Computed values

Calculations on Cs2NaLiTe2 (space group P-4m2) with PET-OMat-S+D3(BJ) (machine-learned potential) yield a shear modulus (Hill average) of 8.19 GPa, a Young's modulus (Hill average) of 21.20 GPa, an elastic constant C11 of 30.08 GPa, an elastic constant C12 of 9.94 GPa, an elastic constant C13 of 12.26 GPa and an elastic constant C33 of 26.31 GPa. Calculations on YBiSe (space group P4/nmm) with PBEsol yield a shear modulus (Hill average) of 37.18 GPa, a Young's modulus (Hill average) of 94.64 GPa, an elastic constant C11 of 119.9 GPa, an elastic constant C12 of 76.79 GPa, an elastic constant C13 of 26.78 GPa and an elastic constant C33 of 129.1 GPa. Calculations on tetragonal In$_{2}$BSb$_{3}$ (space group I$\bar{4}$m2) with SevenNet-l3i5 (machine-learned potential) yield a shear modulus (Hill average) of 12.27 GPa, a Young's modulus (Hill average) of 33.82 GPa, an elastic constant C11 of 64.10 GPa, an elastic constant C12 of 30.29 GPa, an elastic constant C13 of 40.85 GPa and an elastic constant C33 of 66.36 GPa. With MACE-MPA-0 (machine-learned potential), we obtain for monoclinic Cu$_{3}$Ag$_{3}$RuCo (space group P2/m) a shear modulus (Hill average) of 45.04 GPa, a Young's modulus (Hill average) of 120.9 GPa, a highest zone-centre vibration of the computed cell of 237.4 cm⁻¹, an energy of mixing from Co2Ag3Cu3 and Ru2Ag3Cu3 in the R-3m structure of 4.656 meV/atom, a Poisson's ratio (Hill average) of 0.342 and a longitudinal speed of sound in a polycrystal of 4.410 km/s. With SevenNet-l3i5 (machine-learned potential), we obtain for monoclinic IrPTe (space group P2$_{1}$/c) a shear modulus (Hill average) of 46.47 GPa, a Young's modulus (Hill average) of 125.2 GPa, a Poisson's ratio (Hill average) of 0.347, a longitudinal speed of sound in a polycrystal of 4.482 km/s, a transverse speed of sound in a polycrystal of 2.169 km/s and an elastic Debye temperature of 268.9 K. Calculations on tetragonal ZnHg$_{2}$Cd$_{2}$S$_{5}$ (space group I$\bar{4}$m2) with Stillinger-Weber (force field) yield a shear modulus (Hill average) of 27.07 GPa, a Young's modulus (Hill average) of 71.78 GPa, an elastic constant C11 of 118.7 GPa, an elastic constant C12 of 38.94 GPa, an elastic constant C13 of 50.87 GPa and an elastic constant C33 of 99.73 GPa. Calculations on La3P2S (space group P-3m1) with MACE-MPA-0 (machine-learned potential) yield a shear modulus (Hill average) of 44.08 GPa, a Young's modulus (Hill average) of 110.3 GPa, an elastic constant C11 of 133.3 GPa, an elastic constant C12 of 42.08 GPa, an elastic constant C13 of 51.02 GPa and an elastic constant C33 of 110.7 GPa. Calculations on InAlPAs (space group P2221) with PBEsol yield a shear modulus (Hill average) of 34.98 GPa, a Young's modulus (Hill average) of 89.93 GPa, a Poisson's ratio (Hill average) of 0.285, a Vickers hardness (empirical estimate) of 5.283 GPa, a longitudinal speed of sound in a polycrystal of 5.216 km/s and a transverse speed of sound in a polycrystal of 2.859 km/s. Calculations on YTiCu5Pd (space group Pmm2) with SevenNet-l3i5 (machine-learned potential) yield a shear modulus (Hill average) of 31.40 GPa, a Young's modulus (Hill average) of 86.20 GPa, a highest zone-centre vibration of the computed cell of 239.8 cm⁻¹, an energy of mixing from YTiPd6 and YTiCu6 in the Pmm2 structure of -39.50 meV/atom, a Poisson's ratio (Hill average) of 0.373 and a longitudinal speed of sound in a polycrystal of 4.474 km/s. With HSE06, we obtain for trigonal CuScS$_{2}$ (space group P3m1) a shear modulus (Hill average) of 37.58 GPa, a Young's modulus (Hill average) of 98.00 GPa, an elastic constant C11 of 149.1 GPa, an elastic constant C12 of 55.22 GPa, an elastic constant C13 of 50.73 GPa and an elastic constant C33 of 139.1 GPa. With PET-MAD-S 1.6 (machine-learned potential), we obtain for cubic In$_{4}$Cu$_{4}$Pd$_{4}$Zr$_{3}$Hf (space group P$\bar{4}$3m) a shear modulus (Hill average) of 48.74 GPa, a Young's modulus (Hill average) of 129.9 GPa, a highest zone-centre vibration of the computed cell of 202.2 cm⁻¹, an energy of mixing from ZrPdCuIn and HfPdCuIn in the F-43m structure of -1.049 meV/atom, a Poisson's ratio (Hill average) of 0.332 and a longitudinal speed of sound in a polycrystal of 4.472 km/s. Calculations on cubic SnZnRhRu (space group F$\bar{4}$3m) with PET-OMAD-S (machine-learned potential) yield a shear modulus (Hill average) of 85.94 GPa, a Young's modulus (Hill average) of 223.6 GPa, an elastic constant C11 of 281.7 GPa, an elastic constant C12 of 139.8 GPa, an elastic constant C44 of 97.66 GPa and a Poisson's ratio (Hill average) of 0.301. Calculations on CaMgSn2O6 (space group R3) with rigid-ion Morse (force field) yield a shear modulus (Hill average) of 65.77 GPa, a Young's modulus (Hill average) of 170.3 GPa, a highest zone-centre vibration of the computed cell of 743.7 cm⁻¹, an energy of mixing from CaSnO3 and MgSnO3 in the R-3 structure of 16.58 meV/atom, a Poisson's ratio (Hill average) of 0.294 and a longitudinal speed of sound in a polycrystal of 6.508 km/s. With SOGGA, we obtain for SbTeSe (space group P-1) (remark: doubtful: the k-mesh, or the interpolation on it, may be too coarse) a shear modulus (Hill average) of 12.99 GPa and a Young's modulus (Hill average) of 34.38 GPa. Calculations on MgCu2SnSe4 (space group P-42m) with HSE06 yield a shear modulus (Hill average) of 22.64 GPa, a Young's modulus (Hill average) of 59.84 GPa, an elastic constant C11 of 75.07 GPa, an elastic constant C12 of 48.45 GPa, an elastic constant C13 of 45.82 GPa and an elastic constant C33 of 73.12 GPa. With PET-OMat-S (machine-learned potential), we obtain for monoclinic CuPt$_{5}$Co$_{4}$ (space group Cm) a shear modulus (Hill average) of 65.21 GPa, a Young's modulus (Hill average) of 176.6 GPa, a highest zone-centre vibration of the computed cell of 262.3 cm⁻¹, a Poisson's ratio (Hill average) of 0.354, a longitudinal speed of sound in a polycrystal of 4.312 km/s and a transverse speed of sound in a polycrystal of 2.049 km/s.